Calculated properties

Q: What does r²SCAN on HSE06 geometries give for Ge_{Al}-Ti_{Al} in AlN (aluminum nitride) (charge +1, spin 1/2, about Cs symmetry, nucleus: Al with 4 N at 1.87 to 1.90 Å, 2.97 Å from the atom with the most spin, mean of 2 alike)?
A: The quadrupole coupling constant CQ(²⁷Al) is 3.46 MHz and the Voronoi atomic spin population ρ is 0.003 electrons.

Q: What does r²SCAN on HSE06 geometries give for the Ni_{Al} defect in α-aluminium oxide (charge -1, spin 1, about C3 symmetry, nucleus: Al with 6 O at 1.82 to 1.98 Å, 3.52 Å from the atom with the most spin, mean of 3 alike)?
A: The quadrupole coupling constant CQ(²⁷Al) is -3.34 MHz and the Voronoi atomic spin population ρ is 0.002 electrons.

Task: estimate the PBEsol on HSE06 geometries result for Al_{Zr}-Hf_{Zr} in monoclinic zirconium oxide (P21/c, monoclinic) (charge 0, spin 1/2, about C1 symmetry, nucleus: Al with 6 O at 1.85 to 2.11 Å, part of the defect, 2.11 Å from the atom with the most spin) (remark: a lower, rearranged state exists).
Answer: quadrupole coupling constant CQ(²⁷Al) 5.47 MHz and Voronoi atomic spin population ρ -0.007 electrons